Calculated properties

TiVO4 in Cmmm, orthorhombic was studied in DFT-PBE, where its net magnetic moment equals 0.2 μB per atom.
Within DFT-PBEsol, Fe7Ni in P-6m2 is found to have a net magnetic moment of 0.2 μB per atom.
CuCdSn2O6 in R3, rhombohedral was studied in DFT-r2SCAN, where its net magnetic moment equals 0.1 μB per atom.
WFe2B3 in C2/m, monoclinic was studied in DFT-r2SCAN, where its net magnetic moment equals 0.7 μB per atom.
Sr2MnWO6 in Fm-3m, cubic (using the Sr2CuWO6 cell parameters) was studied in HSEsol, where its net magnetic moment equals 0.5 μB per atom.
LaCoP3 in C2/m was studied in DFT-PBE, where its net magnetic moment equals 0.1 μB per atom.
Ca3Mn2O7 in Cmc21 was studied in DFT-PBEsol, where its net magnetic moment equals 0.5 μB per atom.
In the lab, unstrained MnB2 (AlB2 type, P6/mmm) shows a saturation moment per atom of 0.0633 μB. manganese diboride in P6/mmm, hexagonal ([11-20]–[0001] shear strain: +6.75%) was studied in WC (remark: not the ground state), where its net magnetic moment equals 0.6 μB per atom.
Within DFT-PBEsol, NiBi2PbO6 in R3 is found to have a net magnetic moment of 0.2 μB per atom.
CuNi7 in Fm-3m, cubic was studied in DFT-PBE, where its net magnetic moment equals 0.5 μB per atom.
Experimentally, Fe (bct, I4/mmm) has a saturation moment per atom of 2.2 μB (40 K, 0.8 nm film on MgO(001), Au capped, polarised neutron reflection). Within DFT-r2SCAN, iron in I4/mmm, tetragonal (+0.8% [100] uniaxial strain) is found to have a net magnetic moment of 0.0 μB per atom.
TiVO3 in R3c, rhombohedral was studied in PBE+rVV10L, where its net magnetic moment equals 0.0 μB per atom.
Within DFT (LDA), Pb2FeNbO6 in P4/mmm, tetragonal (+1.6% [001] uniaxial strain, lateral dimensions fixed) is found to have a net magnetic moment of 0.4 μB per atom.
Within DFT-PBEsol, MnCoPtNi in Pmm2 is found to have a net magnetic moment of 1.5 μB per atom.
MnFePt6 in P4/mmm, tetragonal (biaxially strained by +1.6% in the (100) plane) was studied in DFT-PBE, where its net magnetic moment equals 1.1 μB per atom.
Within DFT-PBE, Pt3Fe2Ni in Pmm2, orthorhombic is found to have a net magnetic moment of 1.2 μB per atom.